GW (G₀W₀@PBE) gives rutile TiO2 (space group P42/mnm) (-1% uniaxial strain along [100]) a calculated minimum direct band gap of 3.275 eV. Experimentally, unstrained TiO2 (rutile, P42/mnm) has a smallest direct gap of 3.2 eV.